DFT results

Ag2LaInSi (I4mm); PET-OMat-S (machine-learned potential); elastic constant C44: 45.14 GPa; Poisson's ratio (Hill average): 0.303; longitudinal speed of sound in a polycrystal: 4.003 km/s; transverse speed of sound in a polycrystal: 2.129 km/s; elastic Debye temperature: 251.1 K
CsNa2As (Fm-3m); SOGGA; elastic constant C44: 2.19 GPa; Poisson's ratio (Hill average): 0.380
InGeTe (R-3m); rVV10; elastic constant C44: 10.84 GPa; Poisson's ratio (Hill average): 0.268
MgCd2Zn5Te8 (P3m1); PET-OMat-S+D3(BJ) (machine-learned potential); elastic constant C44: 13.52 GPa; Poisson's ratio (Hill average): 0.333; longitudinal speed of sound in a polycrystal: 3.451 km/s; transverse speed of sound in a polycrystal: 1.726 km/s; elastic Debye temperature: 184.8 K
CuInSnTe4 (I-4); MACE-MPA-0 (machine-learned potential); elastic constant C44: 18.89 GPa; Poisson's ratio (Hill average): 0.271; longitudinal speed of sound in a polycrystal: 2.741 km/s; transverse speed of sound in a polycrystal: 1.536 km/s; elastic Debye temperature: 157.2 K
LuSc2InN4 (I4/mmm); PET-OMAD-S (machine-learned potential); elastic constant C44: 138.2 GPa; Poisson's ratio (Hill average): 0.218; longitudinal speed of sound in a polycrystal: 6.913 km/s; transverse speed of sound in a polycrystal: 4.151 km/s; elastic Debye temperature: 598.0 K
MgTi2Cu3 (P4/mmm); EAM (force field) (remark: doubtful: it relaxed to a cell whose proportions differ from the given one's by over 8%); elastic constant C44: 59.16 GPa; Poisson's ratio (Hill average): 0.373; longitudinal speed of sound in a polycrystal: 4.846 km/s; transverse speed of sound in a polycrystal: 2.182 km/s; elastic Debye temperature: 291.4 K
Ti2CuC (P63/mmc); SevenNet-l3i5 (machine-learned potential); elastic constant C44: 67.27 GPa; Poisson's ratio (Hill average): 0.292; longitudinal speed of sound in a polycrystal: 6.290 km/s; transverse speed of sound in a polycrystal: 3.411 km/s; elastic Debye temperature: 481.6 K
YZrSnC (P-6m2); PET-OMAD-S (machine-learned potential); elastic constant C44: 62.73 GPa; Poisson's ratio (Hill average): 0.251; longitudinal speed of sound in a polycrystal: 5.243 km/s; transverse speed of sound in a polycrystal: 3.023 km/s; elastic Debye temperature: 372.0 K
Y3CuZn2 (P4/mmm); MACE-MPA-0 (machine-learned potential); elastic constant C44: 41.25 GPa; Poisson's ratio (Hill average): 0.276; longitudinal speed of sound in a polycrystal: 4.284 km/s; transverse speed of sound in a polycrystal: 2.382 km/s; elastic Debye temperature: 280.5 K
Ag2CdPbTe4 (I-42m); PET-OMat-S (machine-learned potential); elastic constant C44: 14.03 GPa; Poisson's ratio (Hill average): 0.377; longitudinal speed of sound in a polycrystal: 2.798 km/s; transverse speed of sound in a polycrystal: 1.243 km/s; elastic Debye temperature: 126.8 K
La3Al4Ge2 (P-62m); SevenNet-l3i5 (machine-learned potential); elastic constant C44: 31.90 GPa; Poisson's ratio (Hill average): 0.367; longitudinal speed of sound in a polycrystal: 3.992 km/s; transverse speed of sound in a polycrystal: 1.830 km/s; elastic Debye temperature: 214.9 K
Cd2Hg2SeTe3 (R3m); GGA-PBEsol; elastic constant C44: 12.11 GPa; Poisson's ratio (Hill average): 0.356; longitudinal speed of sound in a polycrystal: 2.996 km/s; transverse speed of sound in a polycrystal: 1.417 km/s; elastic Debye temperature: 148.2 K
InAuSn (F-43m); GGA-PBEsol; elastic constant C44: 16.04 GPa; Drude plasma energy (mean over directions): 6.681 eV; resistivity times mean free path, ρλ (mean over directions): 12.57 10⁻¹⁶ Ω m²; Poisson's ratio (Hill average): 0.395; longitudinal speed of sound in a polycrystal: 3.137 km/s; transverse speed of sound in a polycrystal: 1.306 km/s
Hf6NiGe2 (P-62m); PET-OMat-S (machine-learned potential); elastic constant C44: 77.86 GPa; Poisson's ratio (Hill average): 0.289; longitudinal speed of sound in a polycrystal: 4.129 km/s; transverse speed of sound in a polycrystal: 2.250 km/s; elastic Debye temperature: 279.5 K
Ti4V2C3 (P31m); SevenNet-l3i5 (machine-learned potential) (remark: doubtful: the cell is unstable against strain in DFT); elastic constant C44: 63.61 GPa; Poisson's ratio (Hill average): 0.303; longitudinal speed of sound in a polycrystal: 7.561 km/s; transverse speed of sound in a polycrystal: 4.023 km/s; elastic Debye temperature: 577.7 K
CaZrSb (P4/nmm); PET-OMat-S (machine-learned potential); elastic constant C44: 32.74 GPa; Poisson's ratio (Hill average): 0.266; longitudinal speed of sound in a polycrystal: 4.385 km/s; transverse speed of sound in a polycrystal: 2.477 km/s; elastic Debye temperature: 273.6 K
TiNb2Al (P42/mmc); MACE-MPA-0 (machine-learned potential); elastic constant C44: 59.49 GPa; Poisson's ratio (Hill average): 0.297; longitudinal speed of sound in a polycrystal: 5.982 km/s; transverse speed of sound in a polycrystal: 3.213 km/s; elastic Debye temperature: 412.3 K
NbRhAg2 (P4/mmm), in the NbRhCo2 lattice; GGA-PBEsol; elastic constant C44: 254.1 GPa
RbAlSi (P63/mmc); PET-OMAD-S (machine-learned potential); elastic constant C44: 16.20 GPa; Poisson's ratio (Hill average): 0.186; longitudinal speed of sound in a polycrystal: 4.936 km/s; transverse speed of sound in a polycrystal: 3.066 km/s; elastic Debye temperature: 325.1 K
Ca2AgAl7 (P-4m2); PET-MAD-S 1.6 (machine-learned potential); elastic constant C44: 30.92 GPa; Poisson's ratio (Hill average): 0.287; longitudinal speed of sound in a polycrystal: 5.793 km/s; transverse speed of sound in a polycrystal: 3.168 km/s; elastic Debye temperature: 382.3 K
SrNi3 (R-3m); SevenNet-0 (machine-learned potential); elastic constant C44: 8.23 GPa; Poisson's ratio (Hill average): 0.317
ScZr2ZnN (P4/mmm); PET-OMat-S (machine-learned potential); elastic constant C44: 79.82 GPa; Poisson's ratio (Hill average): 0.237; longitudinal speed of sound in a polycrystal: 6.393 km/s; transverse speed of sound in a polycrystal: 3.753 km/s; elastic Debye temperature: 478.2 K
Mg3Ir2PdIn3 (P-62m); SevenNet-l3i5 (machine-learned potential); elastic constant C44: 28.22 GPa; Poisson's ratio (Hill average): 0.371; longitudinal speed of sound in a polycrystal: 3.974 km/s; transverse speed of sound in a polycrystal: 1.800 km/s; elastic Debye temperature: 230.8 K